When a neutral vacancy on the germanium sublattice (site 5 of 7) in Ge₇Si₃C₄ in No. 8 (42 atoms/cell) is calculated with DFT-HSE06, the density of states N(E) averaged over approximately EF ± 0.4 eV is 0.118 states/eV per atom. When CaSc₂SiN₄ in No. 63 is calculated with HISS, the calculated largest gap near EF is 2.802 eV and the calculated energy gap between occupied and unoccupied states is 2.802 eV. We ran r2SCAN+D3(BJ) on Ba2MgH6 in P-3m1 and found that its 50th-percentile optical transition energy is 6.562 eV. When iron at the iridium position in L12 VIr₃ (4.17% Fe doping) is calculated with PBEsol+DMFT, the maximum long-time d-shell magnetic moment in the paramagnetic phase is 0.638 Bohr magnetons and the largest instantaneous d-shell magnetic moment is 1.935 Bohr magnetons.